Simulation summary

W2Os4GaSn in P4/mmm | PET-OMAD-S (machine-learned potential) | enthalpy of mixing ΔH_mix from the P4/mmm end members WOs2Ga and WOs2Sn: 11.17 meV per atom